First-principles data

Q: What does r2SCAN+rVV10//rev-vdW-DF2 give for CH3OH adsorbed on Ni(111) (remark: the same calculation in rev-vdW-DF2 missed its lab check)?
A: The E_ads (negative if bound) is -0.75 eV and the formation energy (gas-phase references: CH4, H2O, H2) is 0.53 eV.